First-principles data

Crystal & Symmetry & Case & Method & Remark & Result \\
\hline
reaction Ti(CH3)Cp2* → TiCp2* + CH3* on N/Ti-terminated TiN(100) & - & - & r2SCAN+rVV10//rev-vdW-DF2 & the same calculation in rev-vdW-DF2 missed its lab check; the barrier may be far too high, as the path may not begin at the reactant's lowest pose & energy barrier for the surface reaction from the adsorbed initial state 1.33 eV \\
H2 adsorbed on Ir(211) precovered with 14.6 F per nm² & - & 1.09 nm² cell & rev-vdW-DF2 & the layer has a lower arrangement that the search missed & total net Bader charge summed over the adsorbate atoms 0.01 e; Δφ on adsorption 0.00 eV; highest harmonic vibrational frequency of the adsorbate 4282 cm^-1 \\
In-Ga-Zn oxide (amorphous, 2:1:2 metal atomic ratio) & - & H atom (neighbours Ga at 1.60 Å (which has 3 O), In at 2.17 Å (4 O); nearest O at 2.74 and 2.76 Å) at an O vacancy holding two H (charge +2; as one H on metal and a hydroxyl; the missing O was bonded to 1 In, 1 Ga and 1 Zn; nearest metals Ga at 1.7 Å, In at 2.3 Å, Zn at 2.4 Å, In at 3.3 Å and Zn at 3.4 Å) & HSE06 on r2SCAN geometries & such values missed their lab check, which had only other elements; a learned potential made the glass & nuclear quadrupole coupling constant C_Q of ²H 0.076 MHz; asymmetry parameter of the nuclear quadrupole interaction 0.11 \\
h-BN & - & beryllium at the boron position, net magnetization 1 μB (q = 0), 0 μB (q = -1) & HSE06 & from an extrapolated curve; such values missed their lab check & ΔE_rel at q = 0, initial geometry q = -1 0.28 eV; Huang–Rhys factor on the q = 0 potential energy surface, starting from the q = -1 structure 2.1 \\
amorphous Ga2O3 (a-Ga2O3) & - & Ga atom (bonded to 5 O; 3.00 Å from the defect) at an O vacancy holding one H (charge -1; as H on metal; the missing O was bonded to 3 Ga; nearest metals Ga at 2.0 Å, Ga at 2.0 Å, Ga at 2.6 Å, Ga at 2.7 Å and Ga at 3.0 Å) & LAK on r2SCAN geometries & such values missed their lab check; a learned potential made the glass; metals trap two of the electrons & ⁷¹Ga quadrupole coupling constant (C_Q) 16.0 MHz \\
Si_2O≡Si dangling bond near the Si(001)/HfSiO4 interface & - & 0.6 Å into the Si from interface 2, the lower (001) face of Si against HfSiO4, total charge 0, reaction: Si-Cl + H2O → Si-OH + HCl & RPBE & one path at one site in one model; not checked against measurements & energy of reaction (final minus initial state) 1.43 eV \\
diamond cubic Si & Fd-3m & In on Si's site next to interstitial C, net spin 1 μB at charge 0 and 0 μB at charge -1 & HISS & such values missed their lab check & ΔE_rel at q = 0, initial geometry q = -1 0.13 eV; Huang–Rhys factor on the q = 0 potential energy surface, starting from the q = -1 structure 4.1; effective phonon energy ħΩ in charge state 0, along the 0/-1 configuration coordinate 31 meV; ΔE_rel at q = -1, initial geometry q = 0 0.13 eV; Huang–Rhys factor on the q = -1 potential energy surface, starting from the q = 0 structure 4.1; effective phonon energy ħΩ in charge state -1, along the 0/-1 configuration coordinate 32 meV \\
α-cristobalite SiO2(101) with 4.9 single silanols per nm² & - & C atom (in C9H23HfN3; bonded to 3 H and N; C-N 1.46 Å) of the adsorbed product of the step O-Hf(NEtMe)3* + H → O-Hf(NEtMe)2(NMeCHMe)* + H2 (earlier: Hf(NEtMe)4 binds at O-H and loses NEtMe as HNEtMe), coverage 0.61 per nm² & r2SCAN ΔSCF on r2SCAN+rVV10 geometries & not checked against measurements; the product may have lower forms & core-level C 1s binding-energy shift relative to C bonded to 3 H and N in gaseous Hf(NEtMe)4, a mean over 4 such atoms 0.40 eV; initial-state contribution to the C 1s core-level binding-energy shift relative to C bonded to 3 H and N in gaseous Hf(NEtMe)4, averaged over 4 such atoms 0.84 eV; screening contribution to the C 1s CLS relative to gas-phase TEMAHf (C bonded to 3 H and N, averaged over 4 such atoms) -0.44 eV \\
gaseous Rh(SiH3)(CO)2 & - & name: dicarbonyl(silyl)rhodium & G0W0@ωB97X-D3(BJ)//ωB97X-D3(BJ) & not checked against measurements & electron binding energy of occupied level 13, numbered downward from the highest with degenerate levels taken together 19.6 eV; electron binding energy of occupied level 14, numbered downward from the highest with degenerate levels taken together 35.4 eV \\
GeTe & R3m & polar rhombohedral structure, in compression along [10-10], other stresses relaxed & HSE06 on r2SCAN geometries & past the first instability in r2SCAN; on a coarse k-mesh that may miss the band edges & Eg at the highest stress reached with r2SCAN 0.00 eV \\
β-Si3N4(0001) with 6.0 F and 6.0 NH per nm² & - & etch step (*N)2(*NH)SiF + COF2(g) → (*N)2SiF2 + *NH(COF) (COF2 breaking the Si-N back bond (to *NH)), 1.50 nm² cell & r2SCAN+rVV10 & - & new Si-F bond length in the product 1.62 Å; new N-C bond length in the product 1.36 Å \\
rhombohedral Sb2Te3 & - & lithium interstitial & r2SCAN+rVV10 & - & Bader charge on Li for defect charge state q = +1 0.88 e \\
single Co-for-Ru substitution in the uppermost atomic plane of Ru(10-11) & - & - & BEEF-vdW on rescaled rev-vdW-DF2 geometries & the same calculation in rev-vdW-DF2 missed its lab check on pure metals; reference state: a lower magnetic state may have been missed & segregation energy E_seg with respect to the same type of site at a depth of 4.4 Å (negative if this site is favoured) -0.35 eV \\
amorphous oxide of Ga and Zn in the atomic ratio 5:1 & - & Zn atom (bonded to 5 O at 2.01 to 2.38 Å), non-defective cell, melt-quench realization 6 & r2SCAN with semicore states & such values missed their lab check; a learned potential made the glass & C_Q (e²qQ/h) of ⁶⁷Zn 19.7 MHz \\
AlCTa2 & P63/mmc & vacancy-assisted bismuth migration, substituting for Al, as a complex with a vacant Al site & r2SCAN & this method missed its lab check; may not be converged with the cell's size; diffusion in real samples may be far faster & activation energy for diffusion including the vacancy formation energy relative to bulk aluminum 3.01 eV \\
CH3N(CH)CH adsorbed on Pt(111) & - & - & RPBE//rev-vdW-DF2 & the same calculation in rev-vdW-DF2 missed its lab check & formation energy E_f with respect to gaseous CH4, NH3 and H2 4.11 eV \\